Ba5Sr4 in I4/mmm, (101) surface, ending in Ba2Sr over Ba2Sr | r2SCAN meta-GGA | electron work function: 2.37 eV
tetragonal Y5MgCu4 intermetallic in P4/mmm, #123, (001) face, Y termination above Cu | r2SCAN meta-GGA | electron work function: 3.26 eV
HfBe in Cmcm, (010) surface, ending in Hf over Be | r2SCAN meta-GGA | electron work function: 3.39 eV
half-Heusler TbNiSb(111) slab, Tb termination above Ni | r2SCAN meta-GGA | electron work function: 3.00 eV
Bi2Cu2O2TeS in P4mm, (102) surface, ending in O over Cu and Te | r2SCAN meta-GGA | electron work function: 3.93 eV
rhombohedral Mg2Rh3Sb2 (magnesium rhodium antimonide) in R3m, #160, (01-12) face, half a plane of Mg termination above Rh | r2SCAN meta-GGA | electron work function: 3.81 eV
orthorhombic Y3Pd2Si3 (yttrium palladium silicide) in Cmcm, #63, (010) face, 2 Y termination above 2 Si | r2SCAN meta-GGA | electron work function: 3.27 eV
Y8CuAl3 in P63mc, (0001) surface, ending in Y over 3 Y | r2SCAN meta-GGA | electron work function: 2.74 eV
Sc6CoSb2 in P-62m, (10-10) surface, ending in Sc over Sb | r2SCAN meta-GGA | electron work function: 3.34 eV
hexagonal TiFe6Ge6 (titanium iron germanide) in P6/mmm, #191, (0001) face, 2 Ge termination above Ge | r2SCAN meta-GGA | electron work function: 5.03 eV
tetragonal Ba3ZrRuO7 (barium zirconium ruthenium oxide) in I4mm, #107, (103) face, O termination above RuO | r2SCAN meta-GGA | electron work function: 5.12 eV
hexagonal HfCrC (hafnium chromium carbide) in P-62m, #189, (11-20) face, half a plane of Cr termination above 2 Cr | r2SCAN meta-GGA | electron work function: 3.88 eV
Pr6N3S4Br in Pnma, (103) surface, ending in Br (out of SBr) over PrS, PrBr, S, S (out of SBr) and S | r2SCAN meta-GGA | electron work function: 4.07 eV
orthorhombic YbPdGa intermetallic in Pnma, #62, (100) face, Yb termination above Ga | r2SCAN meta-GGA | electron work function: 2.64 eV
TiRuSi in Pnma, (100) surface, ending in Ti over Ru | r2SCAN meta-GGA | electron work function: 3.16 eV
tetragonal TmCr4Al8 intermetallic in I4/mmm, #139, (101) face, Al termination above Al and Cr2Al2 | r2SCAN meta-GGA | electron work function: 4.37 eV